{"compound": "clean p(2×2)-reconstructed Si0.5Ge0.5(100) surface with asymmetric dimers", "system": "reaction GeCl4 → GeCl3* + Cl*, supercell area 1.22 nm², p_gas = 10 Pa", "method": "transition-state theory on rev-vdW-DF2//r²SCAN+rVV10", "remark": "this method missed its lab check on sticking probabilities; a lower path may exist; one random arrangement of the alloy", "log10 of net reaction events per site per second at 150 °C, disregarding competing reactions": 2.7, "log10 of net reaction events per site per second at 250 °C, disregarding competing reactions": 2.3, "log10 of net reaction events per site per second at 350 °C, disregarding competing reactions": 2.0, "log10 of net reaction events per site per second at 450 °C, disregarding competing reactions": 1.8}
{"compound": "a-Al2O3 slab with 7.2 surface OH per nm²", "system": "reaction SiPh(OMe)3 → SiPh(OMe)2* + OMe* (SiPh(OMe)3 = trimethoxy(phenyl)silane), supercell area 2.22 nm², p_gas = 10 Pa", "method": "transition-state theory on HSE06-D3(BJ)//r²SCAN+rVV10", "remark": "r2SCAN+rVV10 missed its lab check on sticking probabilities; a product has no bond to the surface, and might desorb; one patch of a glass that a learned potential made; the product can fall back, so it assumes a further step that takes 1 s; the slab has a lower form; with estimated vibrations", "log10 of net reaction events per site per second at 150 °C, disregarding competing reactions": -5.6, "log10 of net reaction events per site per second at 250 °C, disregarding competing reactions": -6.1, "log10 of net reaction events per site per second at 350 °C, disregarding competing reactions": -7.8, "log10 of net reaction events per site per second at 450 °C, disregarding competing reactions": -9.0}
{"compound": "a-SiO2 slab with 4.1 surface OH per nm²", "system": "reaction O-[C3H9Si]* + HfCp2Cl2 → O-Hf(C5H5)2Cl* + [C3H9Si]Cl (HfCp2Cl2 = dichlorobis(cyclopentadienyl)hafnium) at a full inhibitor layer of (dimethylamino)trimethylsilane (bound by SiMe3(NMe2) + H* → SiC3H9* + C2H7N; 2.8 per nm²), supercell area 1.45 nm², p_gas = 10 Pa", "method": "transition-state theory on ωB97M-V//r²SCAN+rVV10", "remark": "not checked against measurements; a higher saddle may lie on the way; one patch of a glass that a learned potential made; the slab has a lower form; with estimated vibrations", "log10 of net reaction events per site per second at 150 °C, disregarding competing reactions": -24.5, "log10 of net reaction events per site per second at 250 °C, disregarding competing reactions": -20.4, "log10 of net reaction events per site per second at 350 °C, disregarding competing reactions": -17.6}
{"compound": "W(110) (clean surface)", "system": "reaction Hf(NEtMe)4 → C12H31HfN4* + H* (by C-H scission; Hf(NEtMe)4 = tetrakis(ethylmethylamido)hafnium) at a full inhibitor layer of 3-hexyne (bound by hexyne → C6H9* + ½ H2; 3.4 per nm²), less one molecule per cell,, supercell area 1.48 nm², p_gas = 10 Pa", "method": "transition-state theory on optB88-vdW//r²SCAN+rVV10", "remark": "not checked against measurements; assumes that the H is carried off; with estimated vibrations", "log10 of net reaction events per site per second at 150 °C, disregarding competing reactions": -2.0, "log10 of net reaction events per site per second at 250 °C, disregarding competing reactions": -3.0, "log10 of net reaction events per site per second at 350 °C, disregarding competing reactions": -3.7}
{"compound": "Ru(0001) (clean surface)", "system": "reaction C2H3O2* → CH3* + CO2 at a full inhibitor layer of acetic acid (bound by AcOH → C2H3O2* + ½ H2; 7.6 per nm²), surface cell area 1.57 nm²", "method": "transition-state theory on rev-vdW-DF2//r²SCAN+rVV10", "remark": "r2SCAN+rVV10 missed its lab check on layers' densities and losses; faster ways of decomposing weren't searched; other bonds change too; with estimated vibrations", "log10 of net reaction events per site per second at 150 °C, disregarding competing reactions": -22.6, "log10 of net reaction events per site per second at 250 °C, disregarding competing reactions": -15.8, "log10 of net reaction events per site per second at 350 °C, disregarding competing reactions": -11.2, "log10 of net reaction events per site per second at 450 °C, disregarding competing reactions": -7.8}
{"compound": "Cu(111) (clean surface)", "system": "reaction [C4H9O3P]H* + HfCp(NMe2)3 → [C4H9O3P]Hf(C5H5)(NMe2)2* + HNMe2 (HfCp(NMe2)3 = (cyclopentadienyl)tris(dimethylamido)hafnium) at a full inhibitor layer of butylphosphonic acid (bound by BuPO3H2 → PC4H10O3* + ½ H2; 5.4 per nm²), less one molecule per cell,, supercell area 1.48 nm², p_gas = 10 Pa", "method": "transition-state theory on optB88-vdW//r²SCAN+rVV10", "remark": "not checked against measurements; from a constrained structure, not a true saddle; the reference layer relaxed to a lower form; the separated products may be too high; with estimated vibrations", "log10 of net reaction events per site per second at 150 °C, disregarding competing reactions": -15.1, "log10 of net reaction events per site per second at 250 °C, disregarding competing reactions": -12.7, "log10 of net reaction events per site per second at 350 °C, disregarding competing reactions": -11.0}
{"compound": "(0001) face of beta-Si3N4 carrying 6.0 silicon-hydrogen bonds and 6.0 NH groups per square nanometre", "system": "reaction N-H* + HfCl4 → N-HfCl3* + HCl, supercell area 1.50 nm², p_gas = 10 Pa", "method": "transition-state theory on optB88-vdW//r²SCAN+rVV10", "remark": "r2SCAN+rVV10 missed its lab check on sticking probabilities; a lower path may exist; with estimated vibrations", "log10 of net reaction events per site per second at 150 °C, disregarding competing reactions": -19.5, "log10 of net reaction events per site per second at 250 °C, disregarding competing reactions": -16.0, "log10 of net reaction events per site per second at 350 °C, disregarding competing reactions": -13.6, "log10 of net reaction events per site per second at 450 °C, disregarding competing reactions": -11.8}
{"compound": "a-Ta2O5 slab with 4.7 surface OH per nm²", "system": "reaction O-[C3H9Si]* + HfCl4 → O-HfCl3* + [C3H9Si]Cl at a full inhibitor layer of (dimethylamino)trimethylsilane (bound by SiMe3(NMe2) + H* → SiC3H9* + C2H7N; 3.9 per nm²), less one molecule per cell,, supercell area 1.27 nm², p_gas = 10 Pa", "method": "transition-state theory on HSE06-D3(BJ)//r²SCAN+rVV10", "remark": "not checked against measurements; one patch of a glass that a learned potential made; the slab has a lower form; with estimated vibrations", "log10 of net reaction events per site per second at 150 °C, disregarding competing reactions": -14.2, "log10 of net reaction events per site per second at 250 °C, disregarding competing reactions": -11.6, "log10 of net reaction events per site per second at 350 °C, disregarding competing reactions": -9.8}
{"compound": "H-terminated Si(100)-(2×1), one H per surface dimer atom", "system": "reaction MoO2Br2 → MoOBr2(H)* + O* (in which its Mo-O bond parts, with what it took from the surface in brackets), supercell area 1.18 nm², p_gas = 10 Pa", "method": "transition-state theory on HSE06-D3(BJ)//r²SCAN+rVV10", "remark": "r2SCAN+rVV10 missed its lab check on sticking probabilities", "log10 of net reaction events per site per second at 150 °C, disregarding competing reactions": -4.8, "log10 of net reaction events per site per second at 250 °C, disregarding competing reactions": -4.1, "log10 of net reaction events per site per second at 350 °C, disregarding competing reactions": -3.6, "log10 of net reaction events per site per second at 450 °C, disregarding competing reactions": -3.3}
{"compound": "amorphous MoO3 with 4.1 × 10¹⁴ OH/cm² (model of Mo native oxide)", "system": "reaction butanal → C4H7O* + H* (by C-H scission), supercell area 1.46 nm², p_gas = 10 Pa", "method": "transition-state theory on r²SCAN+rVV10", "remark": "this method missed its lab check on sticking probabilities; from a constrained structure, not a true saddle; its electronic state is in doubt; one patch of a glass that a learned potential made; other bonds change too; the product can fall back, so it assumes a further step that takes 1 s; with estimated vibrations", "log10 of net reaction events per site per second at 150 °C, disregarding competing reactions": -16.3, "log10 of net reaction events per site per second at 250 °C, disregarding competing reactions": -13.4, "log10 of net reaction events per site per second at 350 °C, disregarding competing reactions": -11.5, "log10 of net reaction events per site per second at 450 °C, disregarding competing reactions": -10.7}
{"compound": "bare Mo(110)", "system": "reaction MoCl5 → MoCl4* + Cl* at a full inhibitor layer of 1-hexyne (bound by BuCCH → C6H9* + ½ H2; 5.9 per nm²), less one molecule per cell,, 1.54 nm² cell, gas at 10 Pa", "method": "transition-state theory on rev-vdW-DF2//r²SCAN+rVV10", "remark": "not checked against measurements; from a constrained structure, not a true saddle; other bonds change too; the adsorbed precursor is ionized, so this holds only at about one per cell; the inhibitors move aside, over an unknown barrier; the product can fall back, so it assumes a further step that takes 1 s; the rate leaves out the wait in a deeper state, so may be far too fast; the top may be a constrained point on the way into the layer; with estimated vibrations", "log10 of net reaction events per site per second at 250 °C, disregarding competing reactions": 0.0, "log10 of net reaction events per site per second at 400 °C, disregarding competing reactions": -0.9, "log10 of net reaction events per site per second at 550 °C, disregarding competing reactions": -3.2}
{"compound": "model Ru native oxide: disordered RuO2 overlayer on Ru(0001), 3.8 OH per nm²", "system": "reaction O-[C3H9Si]* + Hf(NMe2)4 → O-Hf(NMe2)3* + [C3H9Si]NMe2 (Hf(NMe2)4 = tetrakis(dimethylamido)hafnium) at a full inhibitor layer of (dimethylamino)trimethylsilane (bound by SiMe3(NMe2) + H* → SiC3H9* + C2H7N; 2.5 per nm²), less one molecule per cell,, supercell area 1.57 nm², p_gas = 10 Pa", "method": "transition-state theory on rev-vdW-DF2//r²SCAN+rVV10", "remark": "not checked against measurements; from a constrained structure, not a true saddle; its electronic state is in doubt; one patch of a glass that a learned potential made; other bonds change too; the top may be a constrained point on the way into the layer; with estimated vibrations", "log10 of net reaction events per site per second at 150 °C, disregarding competing reactions": -25.8, "log10 of net reaction events per site per second at 250 °C, disregarding competing reactions": -21.9, "log10 of net reaction events per site per second at 350 °C, disregarding competing reactions": -19.2}
{"compound": "hydroxylated m-ZrO2(-111), bridging OH coverage 4.5 nm⁻²", "system": "reaction [C4H11O3P]* + Ru(tmm)(CO)3 → [C4H11O3P]Ru(tmm)(CO)2* + CO (Ru(tmm)(CO)3 = tricarbonyl(trimethylenemethane)ruthenium) at a full inhibitor layer of butylphosphonic acid (bound by BuPO3H2 + OH* → PC4H10O3* + H2O; 4.5 per nm²), less one molecule per cell,, supercell area 1.33 nm², p_gas = 10 Pa", "method": "transition-state theory on HSE06-D3(BJ)//r²SCAN+rVV10", "remark": "not checked against measurements; from a constrained structure, not a true saddle; the reference layer relaxed to a lower form; with estimated vibrations", "log10 of net reaction events per site per second at 150 °C, disregarding competing reactions": -23.8, "log10 of net reaction events per site per second at 250 °C, disregarding competing reactions": -19.3, "log10 of net reaction events per site per second at 350 °C, disregarding competing reactions": -16.3}
{"compound": "amorphous HfO2 with 6.7 OH per nm²", "system": "reaction O-[C4H12NSi]* + Hf(MeCp)2Me2 → O-Hf(MeCp)2Me* + [C4H12NSi]Me (Hf(MeCp)2Me2 = dimethylbis(methylcyclopentadienyl)hafnium) at a full inhibitor layer of bis(dimethylamino)dimethylsilane (bound by SiMe2(NMe2)2 + H* → SiC4H12N* + C2H7N; 1.7 per nm²), less one molecule per cell,, 1.19 nm² cell, gas at 10 Pa", "method": "transition-state theory on rev-vdW-DF2//r²SCAN+rVV10", "remark": "not checked against measurements; an unconfirmed saddle; one patch of a glass that a learned potential made; other bonds change too; with estimated vibrations", "log10 of net reaction events per site per second at 150 °C, disregarding competing reactions": -24.5, "log10 of net reaction events per site per second at 250 °C, disregarding competing reactions": -20.4, "log10 of net reaction events per site per second at 350 °C, disregarding competing reactions": -17.6}
{"compound": "clean TiN(100) surface", "system": "reaction [C4H9O3P]H* + RuCp2 → [C4H9O3P]Ru(C5H5)* + CpH (RuCp2 = bis(cyclopentadienyl)ruthenium) at a full inhibitor layer of butylphosphonic acid (bound by BuPO3H2 → PC4H10O3* + ½ H2; 5.6 per nm²), less one molecule per cell,, supercell area 1.78 nm², p_gas = 10 Pa", "method": "transition-state theory on optB88-vdW//r²SCAN+rVV10", "remark": "not checked against measurements; with estimated vibrations", "log10 of net reaction events per site per second at 150 °C, disregarding competing reactions": -22.7, "log10 of net reaction events per site per second at 250 °C, disregarding competing reactions": -18.3, "log10 of net reaction events per site per second at 350 °C, disregarding competing reactions": -15.3}
{"compound": "Pt(111) (clean surface)", "system": "reaction C2H5O* → C2H4O + H* at a full inhibitor layer of ethanol (bound by EtOH → C2H5O* + ½ H2; 4.2 per nm²), surface cell area 1.67 nm²", "method": "transition-state theory on optB88-vdW//r²SCAN+rVV10", "remark": "r2SCAN+rVV10 missed its lab check on layers' densities and losses; other bonds change too; the loss may only thin the layer", "log10 of net reaction events per site per second at 150 °C, disregarding competing reactions": 1.4, "log10 of net reaction events per site per second at 250 °C, disregarding competing reactions": 4.6, "log10 of net reaction events per site per second at 350 °C, disregarding competing reactions": 6.7, "log10 of net reaction events per site per second at 450 °C, disregarding competing reactions": 7.9}